Computed values

With PBEsol, we obtain for Ba4GaO (Pmn21, #31) an enthalpy of formation of -1.0 eV atom⁻¹.
With HSE06, we obtain for FeTa3 (Pm-3n, #223) an enthalpy of formation of 0.3 eV atom⁻¹.
With PBEsol, we obtain for BiLi (P4/mmm, #123) an enthalpy of formation of -0.4 eV atom⁻¹.
Calculations on CrFe2Ir12Ta (Pmm2, #25) with BEEF-vdW (remark: not the ground state; doubtful: it includes the strain energy of another functional's geometry) yield an enthalpy of formation of -0.2 eV atom⁻¹.
With optB88-vdW, we obtain for a freestanding sheet of InSe3 (P1, #1) (thickness 1 layer) (remark: doubtful: it includes the strain energy of another functional's geometry) an enthalpy of formation of -0.1 eV atom⁻¹.
With WC, we obtain for AuO (P21/c) (remark: doubtful: it includes the strain energy of another functional's geometry) an enthalpy of formation of 0.0 eV atom⁻¹.
With r²SCAN, we obtain for F6Fr3Ir (Fm-3m, #225) an enthalpy of formation of -2.4 eV atom⁻¹.
Calculations on Cu3S4Sb (P-43m, #215) with HSE06 (remark: doubtful: it includes the strain energy of another functional's geometry) yield an enthalpy of formation of -0.3 eV atom⁻¹. In the lab, Cu3S4Sb (I-42m) shows a formation enthalpy of -200 kJ/mol (298 K, EMF).